Simulation summary

| formula | case | method | remark | dipolar ¹⁰⁵Pd hyperfine coupling constant T (A∥ = A_iso + 2T) [MHz] |
|---|---|---|---|---|
| wurtzite ZnO | palladium-for-zinc substitution, charge +2, spin 1, about C3v symmetry, nucleus: Pd with 5 O at 1.99 to 2.01 Å, part of the defect and with the most spin | PBEsol on HSE06 geometries | transition-metal guests' couplings missed their lab check; the orbital term is left out, and may be large | 26.3 |